Calculations on Al(CH3CH(CH2)CH3)2(CH2CHCH2) adsorbed on Al/Rh-terminated RhAl(110) with rev-vdW-DF2 (remark: a bond is so stretched that an adsorbate may be little more than its pieces) yield a nearest-neighbour Al_ads–Rh_surf distance of 2.50 Å, a shortest aluminum-aluminum bond from adsorbate to surface of 2.98 Å, a nearest-neighbour C_ads–Rh_surf distance of 2.21 Å, a r(Al–C) within the adsorbate of 2.01 Å and a largest C-C bond length inside the adsorbate of 1.54 Å.